Calculated properties

Q: What does PBEsol (partly with r2SCAN force constants) + T-matrix and Boltzmann transport give for an antimony atom occupying a phosphorus lattice site in InP (uncharged defects, concentration 1×10^20 cm^-3) (remark: the same calculation in r2SCAN missed its lab check)?
A: The lattice thermal conductivity reduction at 300 K is 54 % and the defect contribution to the thermal resistivity at 300 K is 23 m K/kW.

Task: estimate the r2SCAN + T-matrix and Boltzmann transport result for an arsenic atom occupying a nitrogen lattice site in beta-Si3N4 (neutral off-center As on the N 6h site, 1×10²⁰ defects/cm³, directionally averaged) (remark: this method missed its lab check; may not be converged in the phonon mesh; this method makes the pure crystal's conductivity far too high; a defect's relative effect may be much too large).
Answer: lattice thermal conductivity reduction at 300 K 64 %

Task: estimate the PBEsol (partly with r2SCAN force constants) + T-matrix and Boltzmann transport result for Re on Al's site in α-Al2O3 (R-3c) (charge +1, 3 unpaired electrons, no free-carrier scattering, 1e20 defects/cm³, averaged over directions) (remark: the same calculation in r2SCAN missed its lab check on dopants that give free carriers; the defect's scattering is probably a little low; leaves out scattering by the defect's spin or reorientation; may not be converged in the phonon mesh).
Answer: lattice thermal conductivity reduction at 300 K 34 % and defect contribution to the thermal resistivity at 300 K 14 m K/kW

Q: What does PBEsol (partly with r2SCAN force constants) + T-matrix and Boltzmann transport give for interstitial Mg in BN (F-43m) (charge +2, no free-carrier scattering, 1e20 defects/cm³) (remark: the same calculation in r2SCAN missed its lab check on dopants that give free carriers; the defect's scattering is probably a little low; from a small supercell, whose images affect the defect strongly)?
A: The lattice thermal conductivity reduction at 300 K is 65 % and the defect contribution to the thermal resistivity at 300 K is 2.1 m K/kW.

Q: What does HSE06 (partly with r2SCAN force constants) + T-matrix and Boltzmann transport give for interstitial iron in β-SiC (neutral charge state, spin moment 2 μ_B, defect density 1×10²⁰ cm⁻³) (remark: the same calculation in r2SCAN missed its lab check; leaves out scattering by the defect's spin or reorientation; may not be converged in the phonon mesh; from a small supercell, whose images affect the defect strongly)?
A: The lattice thermal conductivity reduction at 300 K is 63 % and the defect contribution to the thermal resistivity at 300 K is 3.2 m K/kW.

Task: estimate the HSE06 (partly with r2SCAN force constants) + T-matrix and Boltzmann transport result for hafnium on a lattice site in Si (neutral, Hf relaxed off-center, defect concentration 1 × 10²⁰ cm⁻³) (remark: the same calculation in r2SCAN missed its lab check; from a small supercell, whose images affect the defect strongly).
Answer: lattice thermal conductivity reduction at 300 K 75 % and defect contribution to the thermal resistivity at 300 K 17 m K/kW

Q: What does HSE06 (partly with r2SCAN force constants) + T-matrix and Boltzmann transport give for a ruthenium atom occupying a gallium lattice site in GaAs (N_defect = 1e20 cm^-3, charge state +1, free-carrier scattering omitted) (remark: the same calculation in r2SCAN missed its lab check on dopants that give free carriers; the defect's scattering is probably a little low; from a small supercell, whose images affect the defect strongly)?
A: The lattice thermal conductivity reduction at 300 K is 17 % and the defect contribution to the thermal resistivity at 300 K is 4.5 m K/kW.

Q: What does r2SCAN + T-matrix and Boltzmann transport give for F on N's site in wurtzite GaN (P63mc) (charge +2, no free-carrier scattering, 1e20 defects/cm³, averaged over directions) (remark: this method missed its lab check on dopants that give free carriers; the defect's scattering is probably a little low)?
A: The lattice thermal conductivity reduction at 300 K is 51 % and the defect contribution to the thermal resistivity at 300 K is 4.3 m K/kW.